{"formula": "FeIr6Cu", "sg": "P4/mmm, #123", "case": "-3.6% axial strain in the [110] direction", "xc": "r²SCAN", "mean transverse strain ε_trans [%]": 1.087}